{"compound": "Hf4PdGa", "space_group": "P4/mcc", "method": "HSE", "N(E) within ~0.4 eV of EF [states/eV per atom]": 0.792}
{"compound": "Ti₂TaW₂N₅", "space_group": "P3m1, no. 156", "system": "neutral O interstitial, calculated in a cell of 40 atoms", "method": "optPBE-vdW", "N(E) within ~0.4 eV of EF [states/eV per atom]": 0.401}
{"compound": "TiV₅Sn₂", "space_group": "P4̄m2, no. 115", "system": "Ge at the Sn position, 1-in-8 replacement", "method": "optB88-vdW", "N(E) within ~0.4 eV of EF [states/eV per atom]": 1.400}
{"compound": "CuI3", "space_group": "P-1", "method": "r²SCAN", "N(E) within ~0.4 eV of EF [states/eV per atom]": 0.535}
{"compound": "La₂Au₃ZnGa₄", "space_group": "P4̄m2, no. 115", "system": "neutral La on the Ga site (site 3 of 3), calculated in a cell of 30 atoms", "method": "GGA-PBEsol", "N(E) within ~0.4 eV of EF [states/eV per atom]": 0.457}
{"compound": "Hf₅Zr₂C₃N₄", "space_group": "Cm, no. 8", "system": "O at the N position (site 3 of 4), 1-in-12 replacement", "method": "r²SCAN", "N(E) within ~0.4 eV of EF [states/eV per atom]": 0.237}
{"compound": "Ni₆Co₅Pt", "space_group": "Pm, no. 6", "method": "HSE", "N(E) within ~0.4 eV of EF [states/eV per atom]": 0.299, "near-EF spin polarization [%]": -31.30, "maximum spin magnetic moment on a single atom [Bohr magnetons]": 2.203}
{"compound": "La₃NiAl₅", "space_group": "P31m, no. 157", "system": "neutral Ni on the Al site (9-fold site), calculated in a cell of 27 atoms", "method": "HSE", "N(E) within ~0.4 eV of EF [states/eV per atom]": 0.434}
{"compound": "LaCu₂GaGe", "space_group": "I4mm, no. 107", "method": "LDA", "N(E) within ~0.4 eV of EF [states/eV per atom]": 0.376}
{"compound": "Sc₂₅Cd₂N₂₇", "space_group": "I4/mmm, no. 139", "system": "dopant pair: middle", "method": "r²SCAN", "N(E) within ~0.4 eV of EF [states/eV per atom]": 0.176, "energy change ΔE on forming the pair from isolated defects [eV]": 0.100}
{"compound": "Ca₃In₁₂Sn", "space_group": "P4/mmm, no. 123", "system": "Pb at the In position (site 3 of 5), 1-in-24 replacement", "method": "r²SCAN+rVV10", "N(E) within ~0.4 eV of EF [states/eV per atom]": 0.451}
{"compound": "Hf₄Ru₇Ge₆", "space_group": "Im3̄m, no. 229", "system": "neutral Ru on the Hf site, calculated in a cell of 34 atoms", "method": "HSE", "N(E) within ~0.4 eV of EF [states/eV per atom]": 0.283}
{"compound": "Ca₂Pt₄CuGe₃", "space_group": "P4̄m2, no. 115", "method": "optB88-vdW", "N(E) within ~0.4 eV of EF [states/eV per atom]": 0.490}
{"compound": "L10 VRh", "system": "Ni at the Rh position, 1-in-16 replacement", "method": "HSE12s", "remark": "doubtful: the cells may differ in a second way, such as a distortion that only some of them made, so their differences needn't come from the stated change", "N(E) within ~0.4 eV of EF [states/eV per atom]": 0.754}
{"compound": "V₃WMn₄", "space_group": "Pmmm, no. 47", "method": "optB88-vdW", "N(E) within ~0.4 eV of EF [states/eV per atom]": 0.791}
{"compound": "PtTe", "space_group": "R3̄m, no. 166", "method": "TASK", "N(E) within ~0.4 eV of EF [states/eV per atom]": 0.417}
{"compound": "Ca2Cu4PtGe3", "space_group": "P-4m2", "system": "neutral Pt-on-Ge antisite (4-fold site), 30-atom cell", "method": "r²SCAN+SOC", "N(E) within ~0.4 eV of EF [states/eV per atom]": 0.398}
{"compound": "VNi₆In", "space_group": "P4/mmm, no. 123", "system": "neutral In on the Ni site (next to 8 Ni and 4 V), calculated in a cell of 32 atoms", "method": "LDA", "N(E) within ~0.4 eV of EF [states/eV per atom]": 0.816}
{"compound": "ordered Hf₀.₅Zr₀.₅C", "space_group": "P3̄m1, no. 164", "method": "r²SCAN-L", "N(E) within ~0.4 eV of EF [states/eV per atom]": 0.144}
{"compound": "MgCu2-type LaCo₂", "method": "GGA-PBEsol", "N(E) within ~0.4 eV of EF [states/eV per atom]": 1.488, "highest phonon frequency at q = 0 for the cell used in the calculation [1/cm]": 222.3, "maximum spin magnetic moment on a single atom [Bohr magnetons]": 0.179}
{"compound": "YB₄", "space_group": "P4/mbm, no. 127", "system": "S at the B position (site 2 of 3), 6.25% S doping", "method": "GGA-PBEsol", "N(E) within ~0.4 eV of EF [states/eV per atom]": 0.163}
{"compound": "Li₅CaZn₅Sn", "space_group": "Cm, no. 8", "method": "AM05", "N(E) within ~0.4 eV of EF [states/eV per atom]": 0.351}
{"compound": "Mn2FePt3Ni6", "space_group": "P4/mmm", "system": "Cu substituting for Ni (next to 4 Mn, 4 Ni and 4 Pt), 1 in 24", "method": "SOGGA", "N(E) within ~0.4 eV of EF [states/eV per atom]": 0.909, "near-EF spin polarization [%]": -6.95, "total magnetic moment per cell [Bohr magnetons]": 57.55, "maximum spin magnetic moment on a single atom [Bohr magnetons]": 3.397}
{"compound": "Ta₂Ni₃Ge", "space_group": "P6₃/mmc, no. 194", "method": "HSE12", "N(E) within ~0.4 eV of EF [states/eV per atom]": 0.785}
{"compound": "A15 V₃Pd", "space_group": "Pm3̄n, no. 223", "system": "Nb at the vanadium position, 1-in-24 replacement", "method": "r²SCAN", "N(E) within ~0.4 eV of EF [states/eV per atom]": 1.263}
{"compound": "Cr₃Ru", "space_group": "P4/mmm, no. 123", "method": "optB86b-vdW", "N(E) within ~0.4 eV of EF [states/eV per atom]": 1.124, "near-EF spin polarization [%]": 11.93, "maximum spin magnetic moment on a single atom [Bohr magnetons]": 0.645}
{"compound": "PtCu₃", "space_group": "Pm3̄m, no. 221", "system": "Be at the Cu position, 1-in-24 replacement", "method": "GGA-PBEsol", "N(E) within ~0.4 eV of EF [states/eV per atom]": 0.412}
{"compound": "TiNbN₂", "space_group": "P2/m, no. 10", "method": "GGA-PBEsol", "N(E) within ~0.4 eV of EF [states/eV per atom]": 0.430}
{"compound": "hexagonal MgB₂", "system": "Nb at the Mg position, 1-in-8 replacement", "method": "r²SCAN+SOC", "N(E) within ~0.4 eV of EF [states/eV per atom]": 0.259}
{"compound": "TaNb2CN2", "space_group": "P-6m2", "method": "HSE03", "N(E) within ~0.4 eV of EF [states/eV per atom]": 0.291}
{"compound": "K₂AgCuF₆", "space_group": "I4/mmm, no. 139", "system": "neutral He interstitial, calculated in a cell of 30 atoms", "method": "HSE", "N(E) within ~0.4 eV of EF [states/eV per atom]": 0.215}
{"compound": "HfSTe", "space_group": "P3m1, no. 156", "method": "TM", "N(E) within ~0.4 eV of EF [states/eV per atom]": 0.232}